First-principles data

DD-r²SCANH gives SiN2 [Pa-3] a calculated energy gap of 7.39 eV.
hybrid DFT (HSE06) predicts that hexagonal V₂NAs [#194] has a calculated energy gap of 0.00 eV.